PtNi3 (Cmmm), neutral H interstitial, 32-atom cell, Ni-rich / PBEsol / formation energy E_f: 0.17 eV
dinickel boride (Ni2B) (Fm-3m, No. 225), point defect Ni_B^{0}, 24-atom cell, B-rich / LDA (remark: doubtful: it includes the strain energy of another functional's geometry) / formation energy E_f: 3.27 eV
Ru6TiSi5 (C2/m, No. 12), point defect Vac_Ru^{0} (next to 6 Ru, 7 Si and 1 Ti), 36-atom cell, from the pure elements / PBEsol (remark: doubtful) / formation energy E_f: 2.15 eV
ZnHgCd4S6 (P3m1, No. 156), point defect Hg_S^{0} (site 5 of 6), 36-atom cell, from the pure elements / PET-OMat-S (machine-learned potential) / formation energy E_f: 3.24 eV
Mg2NaKP2 (P4mm, No. 99), point defect K_Na^{0}, 24-atom cell, from the pure elements / HSE06 (remark: doubtful: it includes the strain energy of another functional's geometry) / formation energy E_f: -0.13 eV
Ti2Ir2In (P4/mbm), neutral In-on-Ir antisite, 40-atom cell, from the pure elements / HSE06 (remark: doubtful: it includes the strain energy of another functional's geometry) / formation energy E_f: 1.58 eV
SnPb5S5Se (Pm, No. 6), point defect Vac_S^{0} (site 3 of 5), 24-atom cell, from the pure elements / PBEsol / formation energy E_f: 2.10 eV
SrSbAsO6 (P312, No. 149), point defect As_i^{0}, 27-atom cell, from the pure elements / PBEsol / formation energy E_f: 4.31 eV